Computed values

According to r2SCAN meta-GGA, an O atom (bonded to 1 Ga and 2 Zn; 2.73 Å from the defect) at an O vacancy (charge 0; the missing O was bonded to 2 In and 1 Ga; nearest metals Ga at 1.4 Å, In at 1.7 Å, In at 2.3 Å, Ga at 3.3 Å and Zn at 3.8 Å) in amorphous InGaZnO4 with a low mass density of 4.75 g cm⁻³ (remark: not checked against measurements; a learned potential made the glass; with the core hole its sign may differ) has an initial-state O 1s core-level binding energy shift relative to the O average in the defect-free film of -0.07 eV and an initial-state O 1s core-level binding energy shift relative to the same atom in the defect-free structure of 0.10 eV.
At the r2SCAN meta-GGA level, an O atom (neighbours Ga at 1.83 Å (which has 4 O), Ga at 1.88 Å (3 O), Ga at 1.90 Å (4 O); 3.08 Å from the defect) at an O vacancy holding one H (charge 0; as H on metal; the missing O was bonded to 3 Ga; nearest metals Ga at 1.9 Å, Ga at 1.9 Å, Ga at 2.0 Å, Ga at 3.3 Å and Ga at 3.3 Å) in In-Ga-Zn oxide (amorphous, 1:3:2 metal atomic ratio) (remark: a learned potential made the glass; it may ionize in a larger cell; this form is never the stable one in HSE06) shows a Ns↑ − Ns↓ in the atom's PAW sphere of 0.009 electrons and a p-projected spin density integrated over the atomic PAW sphere of 0.038 electrons.
At the r2SCAN on HSE06 geometries level, Fe on Si's site in alpha-quartz SiO2 (P3221) (charge +1, spin 3/2, about C2 symmetry, nucleus: O with 2 Si at 1.60 to 1.63 Å, 4.22 Å from the atom with the most spin, mean of 2 alike, the higher in isotropic coupling's size of 2 such) shows a nuclear quadrupole coupling constant of ¹⁷O of -5.17 MHz and a spin-up minus spin-down electron count in the atom's Voronoi cell of -0.008 electrons.
According to r2SCAN meta-GGA, an interstitial F at the Σ11 symmetric tilt grain boundary (113)[1-10] in CoSi2 with the fluorite (CaF2) structure (area per solute atom of 0.94 nm²) (remark: not checked against measurements; the host has moments that may be an artifact; the fracture surfaces are metastable) has a Rice-Wang ΔW_sep per solute, most favorable free-surface site on either side of the fracture (< 0 embrittling) of -2.08 eV, a ΔW_sep per unit area with the solute on its preferred fracture surface, at the most stable site of -0.36 J/m² and a solute segregation energy to the free surface of CoSi2, interstitial bulk reference, most favourable site on either fracture surface (negative favours segregation) of -4.87 eV.
At the r2SCAN+rVV10//rev-vdW-DF2 level, the reaction CHCO* → CHC* + O* on Mo(111) (remark: the same calculation in rev-vdW-DF2 missed its lab check) shows an activation barrier relative to the adsorbed reactant of 0.86 eV.
At the rev-vdW-DF2 level, an ordered monolayer of the phosphonic acid C4H11O3P (R-PO(OH)2 → RPO3* + H2, R = butyl) on bare Cu(100) (remark: not checked against measurements; a small difference, which magnifies errors) shows a grafting energy per additional molecule between grafting densities of 3.94 and 4.51 nm⁻² (negative = favourable) of 0.9 eV and a grafting energy per additional molecule between grafting densities of 4.51 and 5.26 nm⁻² (negative = favourable) of 3.4 eV.
At the r2SCAN-D4//ωB97X-D3(BJ) level, the gas-phase dissociative ionization e⁻ + SiMeCl3 → SiMeCl2 + Cl⁺ + 2 e⁻ (remark: not checked against measurements) shows a thermochemical threshold at 0 K of 17.71 eV.
According to ωB97M-V/C-PCM//B3LYP-D4 with no outer waters, the conversion of [BF2(OH)(H2O)] to [BF3(H2O)] in water with uptake of HF and release of H2O (remark: not checked against measurements, and ωB97M-V/SMD's mean absolute error on binding constants is 8.1 log units) has a common logarithm of the reaction equilibrium constant at 25 °C of 4.7.
At the r2SCAN+rVV10 level, the band of the N-H stretch of hydrogen-bonded NH bonded to two Si (one mode per cell) at the reacting site after the step N-HfCl3* + NH3 → N-HfCl2(NH2)* + HCl (earlier: HfCl4 binds at N-H and loses Cl as HCl) on β-Si3N4(0001) with 6.0 NH2 and 6.0 NH per nm² (1.5 nm² cell) (remark: such values missed their lab check in r2SCAN+rVV10; the product may have lower forms) shows an ω_harm of 3103 cm^-1 and a ν̃_harm with H replaced by ²H of 2272 cm^-1.
According to r2SCAN+rVV10 on r2SCAN geometries, an extra Na atom in amorphous InGaZnO4 (charge +1, Fermi level at mid-gap, mean over cells' lowest sites) (remark: not checked against measurements; a learned potential made the glass) has an E_sol (ref. bulk Na) of -2.94 eV and a solution energy relative to a free sodium atom of -4.07 eV.
According to LDA on r2SCAN+rVV10 geometries, an unsupported 5-cation-layer (111) slab cleaved from ferroelectric o-HfO2 (Pca21) (substitutions of 2 N for 3 O on both sides, 1 per 45 Å² cell on each, polar c-axis) (remark: not checked against measurements) has a bulk energy of the parent phase with respect to monoclinic P21/c bulk of 48.6 meV per cation and a vacuum level step across the film (positive-polarization side minus negative-polarization side) of -0.68 eV.
According to PBE0-D3(BJ)/SMD//B3LYP-D4, hydrolytic cleavage of the germanium–oxygen bond of the GeO2 model compound Ge(OH)2F-OGe(OH)3 by H3O⁺ in aqueous acid (3 additional explicit H₂O, etchant at 1 mol L⁻¹, associative reaction path) (remark: this method missed its lab check; probably too high, as the hydronium must stay beside the bond) has a Gibbs free energy barrier at 25 °C (largest rise from the reactants or any preceding minimum) of 45.9 kJ/mol and a log10 of the pseudo-first-order Eyring rate constant per bond in s⁻¹ at 25 °C and 1 mol/L etchant of 4.7.
At the CCSD(T)//PBE0-D3(BJ) level, the gas-phase reaction As(nPr)3 → As(nPr)2 + nPr shows a ΔH_diss(298 K) of the bond of 266.9 kJ/mol.
According to ωB97M-V/SMD//B3LYP-D4, Si-Si bond breaking by a pair of HF molecules in water for silicon modeled as a Si(SiH3)(OH)2-SiH3 cluster (associative route in 1 M pre-associated etchant with 3 extra explicit solvent waters) (remark: this method missed its lab check; the change with temperature is unreliable) has a Gibbs free energy barrier at 80 °C (largest rise from the reactants or any preceding minimum) of 85.3 kJ/mol and a log10 of the Eyring rate constant per bond (s⁻¹) at 80 °C and 1 M preassociated etchant of 0.2.
At the scalar-relativistic r2SCAN level, an isolated pair of neutral Si and Nb atoms (lowest electronic state found, spin-unrestricted) shows a net unpaired electron count at an internuclear distance of 0.2 Å of 1, a net unpaired electron count at an internuclear distance of 0.25 Å of 1, a net unpaired electron count at an internuclear distance of 0.3 Å of 1, a net unpaired electron count at an internuclear distance of 0.35 Å of 1, a net unpaired electron count at an internuclear distance of 0.4 Å of 1 and a net unpaired electron count at an internuclear distance of 0.45 Å of 1.
According to r2SCAN+rVV10, the (10-10) 180° domain wall in wurtzite Ga0.870B0.130N (IDB*-type inversion domain wall (zigzag), one random occupation of a 216-site cell) has a monodomain lattice parameter a of 3.101 angstrom and a single-domain lattice parameter c of 5.046 angstrom.
According to DFT (PBEsol), a C interstitial defect in zinc-blende gallium monophosphide (in the most stable geometry along its diffusion pathway) (remark: not checked against measurements) has a relaxation volume of the defect with charge 0 of 9.1 Å3.
According to CCSD(T)//PBE0-D3(BJ), the gas-phase reaction Ta2Cl10 → 2 TaCl5 (remark: not checked against measurements) has a reaction enthalpy for dissociation at 298 K of 67.8 kJ/mol.
According to transition-state theory on optB88-vdW//r2SCAN+rVV10, HfCl4 adsorbed on a full inhibitor layer of acetylacetone (enol) (bound by Hacac + OH* → C5H7O2* + H2O; 3.0 per nm²) on hydroxylated (-111) surface of monoclinic ZrO2, with 4.5 bridging OH groups per nm² (10 Pa gas pressure, 1.33 nm² cell) (remark: not checked against measurements; the adsorbed precursor has a lower state, perhaps behind a barrier; with estimated vibrations) has a log10 of the equilibrium site occupancy (fraction of sites) by the intact molecule at 250 °C, neglecting reactions of -8.7.
According to r2SCAN meta-GGA, RuAl (ruthenium monoaluminide) (Pm-3m) (pulled along [111] under a steady isostatic pressure of 8 GPa, otherwise free to deform, stress and strain zeroed after pressurization) (remark: not checked against measurements; run without spin, though a magnetic state lies lower at the highest stress; approximate; only a few wavevectors were tested) has a critical true stress σc (phonon instability occurs first) of 27.2 GPa and a tensile engineering strain at first instability of 13.9 %.
According to r2SCAN+rVV10, polar o-ZrO2 with 6.25% of the cations replaced by Er and 1.56% of the O sites left vacant as compensation (fully relaxed Zr30Er2O63 supercell, one special quasi-random structure) has a mass density of 6.185 g/cm^3 and an effective polar-mode frequency of 299 cm^-1.
According to rev-vdW-DF2, Ru(10-11) with adsorbed Al(CH3)3 (remark: this method missed its lab check on binding energies; some starts fell apart, so it may be short-lived) has a G_ads (harmonic), 10 Pa, 200 °C of -0.92 eV, a G_ads (harmonic), 10 Pa, 300 °C of -0.64 eV and a G_ads (harmonic), 10 Pa, 400 °C of -0.37 eV.
At the HSE06 hybrid DFT level, Al substituting for Ti complexed with N substituting for O in anatase titanium(IV) oxide (I41/amd) (lowest-energy structure taken separately for each charge) (remark: an unsure charge correction; the supercell may bias an open shell's anisotropy; a charge isn't stable at this strain; not checked against measurements) shows a (+4/+1) charge transition level above the VBM at +2% biaxial strain in the (001) plane of 2.409 eV.
According to DFT (PBEsol), tetragonal (P42/nmc) Hf0.5Zr0.5O2 with Ce on 18.8% of the cation sites (stress-free, one quasi-random Hf13Zr13Ce6O64 cell) (remark: the same calculation in r2SCAN+rVV10 missed its lab check; the tetragonal cell is distorted, and is tetragonal only on average) has an energy relative to the polar orthorhombic Pca2_1 phase of 2.8 meV per formula unit.